Formula, System, Functional, Remark, Mean Mg–N distance (defect Mg to 3 N neighbours) [Å]
β-Si3N4, "Si–Mg complex (Si(N)–Mg(Si)), charge -2, C1 but nearly Cs symmetry", PBEsol at r2SCAN's lattice, further local modes may be missing, 1.915